DFT results

At the r2SCAN meta-GGA level, Fe3As (Fm-3m, cubic) shows a maximum atomic magnetic moment μ_max of 2.82 μ_B, a magnetization of 1.80 T and a magnitude of the spin polarisation P at the Fermi energy of 51 %.